Calculated properties

DFT (PBEsol) predicts that a neutral Cu antisite on the Ca site (Cu_{Ca}) in NiCu3Ca2As4 in P-4m2, #115 (30-atom host supercell, chemical potentials taken from the elemental phases) has a ΔE_f of 3.69 eV.

PET-OMAD-S (machine-learned potential) gives a neutral Sb antisite on the Au site (Sb_{Au}) in AgAuSb in F-43m, #216 (24-atom host supercell, chemical potentials taken from the elemental phases) a ΔE_f of 0.88 eV.

r2SCAN+D3(BJ)-ATM predicts that a neutral Ga-on-N antisite (site 2 of 7) in Ga6AlN7 in Cm (28-atom cell, from the pure elements) has a ΔE_f of 7.23 eV.

DFT (r2SCAN) predicts that a neutral Br vacancy (V_{Br}) (next to 3 Fr and 3 Rb) in Rb2FrBr3 in P-3m1, #164 (24-atom host supercell, chemical potentials taken from the elemental phases) has a ΔE_f of 4.35 eV.

DFT (LDA) predicts that a neutral Te vacancy (V_{Te}) (site 1 of 5) in Mo3TiSe3Te5 in P1, #1 (24-atom host supercell, chemical potentials taken from the elemental phases) (remark: doubtful: it includes the strain energy of another functional's geometry) has a ΔE_f of 3.12 eV.

hybrid DFT (HSE06) gives a neutral Ga vacancy (5-fold site) in LaZnGa3 in P-1 (30-atom cell, from the pure elements) (remark: doubtful: it includes the strain energy of another functional's geometry) a ΔE_f of 0.98 eV.

hybrid DFT (HSE06) predicts that a neutral O vacancy (V_{O}) (4-fold site) in PtCa2O4 in Cmmm, #65 (28-atom host supercell, chemical potentials taken from the elemental phases) (remark: doubtful: it includes the strain energy of another functional's geometry) has a ΔE_f of 2.94 eV.

rev-vdW-DF2 gives a neutral Hf-on-Te antisite in Hf3ZrSe6Te2 in P2/m (24-atom cell, from the pure elements) (remark: doubtful: it includes the strain energy of another functional's geometry) a ΔE_f of 3.10 eV.